Computed values

lanthanum gadolinium oxide (LaGdO₃) (space group P2₁/c, No. 14); r²SCAN; theoretical smallest valence-to-conduction band separation at the same k-point: 4.34 eV
Fe₂Ba₂OSe₂F₂ (space group I4/mmm, No. 139); HSE; theoretical smallest valence-to-conduction band separation at the same k-point: 3.05 eV